Simulation summary

1. Na2BrF (space group P4/mmm, #123): LDA (remark: doubtful: it includes the strain energy of another functional's geometry) energy of mixing from NaF and NaBr in the Fm-3m structure 234.3 meV/atom